We ran r2SCAN-D4//ωB97X-D3(BJ) on gaseous Ni(CO)3(PF3) (name: tricarbonyl(trifluorophosphine)nickel) (remark: not checked against measurements) and found that its adiabatic electron affinity is 0.60 eV and its anion vertical detachment energy is 2.83 eV.

We ran ωB97M-V//ωB97X-D3(BJ) on gaseous Ta(O)H(OiPr)2 (name: hydridodiisopropoxooxotantalum) (remark: not checked against measurements; the ion is at best metastable; a dipole-bound anion wouldn't show in this basis) and found that its adiabatic electron affinity is -0.03 eV.

When gaseous W(N2) (name: (dinitrogen)tungsten) is calculated with PBE0-D3(BJ)//ωB97X-D3(BJ) (remark: not checked against measurements; a ground state's spin is unsure), the adiabatic electron affinity is 1.12 eV and the anion vertical detachment energy is 1.14 eV.

When gaseous TaOI2 (name: diiodooxotantalum) is calculated with r2SCAN-D4//ωB97X-D3(BJ) (remark: not checked against measurements; a ground state's spin is unsure), the adiabatic electron affinity is 1.95 eV.

We ran CCSD(T)//ωB97X-D3(BJ) on gaseous BHEt (name: ethylhydridoboron) (remark: not checked against measurements; a ground state's spin is unsure) and found that its adiabatic electron affinity is 0.23 eV and its anion vertical detachment energy is 0.46 eV.

When gaseous Ta(O)H(OiPr) (name: hydrido(isopropoxo)oxotantalum) is calculated with ωB97M-V//ωB97X-D3(BJ) (remark: not checked against measurements), the adiabatic electron affinity is 1.04 eV.

We ran B2GP-PLYP-D3(BJ)//ωB97X-D3(BJ) on gaseous ReF4 (name: rhenium tetrafluoride) (remark: not checked against measurements; a ground state's spin is unsure) and found that its adiabatic electron affinity is 3.08 eV and its anion vertical detachment energy is 3.22 eV.

When gaseous ZnEt(NH3) (name: ammine(ethyl)zinc) is calculated with ωB97M-V//ωB97X-D3(BJ) (remark: not checked against measurements), the adiabatic electron affinity (the anion is in loosely held pieces) is 0.76 eV.

When gaseous C6H5S (SMILES [S]c1ccccc1) is calculated with ωB97M-V//ωB97X-D3(BJ) (remark: not checked against measurements), the adiabatic electron affinity is 2.29 eV.

When gaseous TiMeF2 (name: difluoro(methyl)titanium) is calculated with PBE0-D3(BJ)//ωB97X-D3(BJ) (remark: not checked against measurements; a ground state's spin is unsure), the adiabatic electron affinity is 0.85 eV and the anion vertical detachment energy is 1.22 eV.

We ran PBE0-D3(BJ)//ωB97X-D3(BJ) on gaseous SiMe(CF3) (name: methyl(trifluoromethyl)silicon) (remark: this method's mean absolute error is over its lab check's limit) and found that its adiabatic electron affinity is 1.47 eV.

When gaseous TaEtCl3 (name: trichloro(ethyl)tantalum) is calculated with B2GP-PLYP-D3(BJ)//ωB97X-D3(BJ) (remark: not checked against measurements; a ground state's spin is unsure), the adiabatic electron affinity is 1.28 eV and the anion vertical detachment energy is 1.69 eV.